Simulation summary

compound & functional & remark & thermochemical threshold at 0 K [eV] \\
\hline
dissociative (e,2e) reaction of gas-phase SbOCl$_{2}$ leading to neutral SbCl$_{2}$ and the O⁺ ion & CCSD(T)//ωB97X-D3(BJ) & not checked against measurements & 16.45 \\
gas-phase dissociative electron attachment e⁻ + GaCl2(OPh) → GaCl2⁻ + OPh & PBE0-D3(BJ)//ωB97X-D3(BJ) & not checked against measurements & -0.23 \\